Simulation summary

Within PET-MAD-S 1.6+D3(BJ) (machine-learned potential), Al₂TeSe in No. 160 is found to have a lowest optical phonon frequency at Γ (imaginary shown as negative) of 57.95 cm-1.

Zr2MoWSi8 in C222 was studied in MACE-MPA-0 (machine-learned potential), where its lowest optical phonon frequency at Γ (imaginary shown as negative) equals 77.85 cm-1.

Within PBEsol+D3(BJ), GaInAsSb in No. 25 is found to have a lowest optical phonon frequency at Γ (imaginary shown as negative) of 41.33 cm-1.

GaInPSb in No. 156 (+2.4% biaxial strain parallel to (0001)) was studied in PBEsol, where its lowest optical phonon frequency at Γ (imaginary shown as negative) equals 42.44 cm-1.

Within r²SCAN, AlSb (-3.6% biaxial strain parallel to (001)) is found to have a lowest optical phonon frequency at Γ (imaginary shown as negative) of 325.7 cm-1.

HfSi5C3Ge3 in P3m1 was studied in PET-OMat-S (machine-learned potential), where its lowest optical phonon frequency at Γ (imaginary shown as negative) equals -80.79 cm-1.

CrNaSSe in No. 160 was studied in PET-OMat-S (machine-learned potential), where its lowest optical phonon frequency at Γ (imaginary shown as negative) equals 122.6 cm-1.

Ga₄N₃Sb in No. 38 was studied in SevenNet-l3i5 (machine-learned potential), where its lowest optical phonon frequency at Γ (imaginary shown as negative) equals -36.57 cm-1.

Within BLYP, HfSiO₄ in No. 65 is found to have a lowest optical phonon frequency at Γ (imaginary shown as negative) of 148.7 cm-1.

Within AM05, Ga₂AsBi in No. 115 (-1.5% biaxial strain parallel to (110)) is found to have a lowest optical phonon frequency at Γ (imaginary shown as negative) of 43.21 cm-1.

Nb₃W₂ in No. 69 was studied in r²SCAN, where its lowest optical phonon frequency at Γ (imaginary shown as negative) equals 71.48 cm-1.

Within PET-OMat-S (machine-learned potential), AuCaAs in No. 194 (+1% biaxial strain parallel to (101̄0)) is found to have a lowest optical phonon frequency at Γ (imaginary shown as negative) of -31.53 cm-1.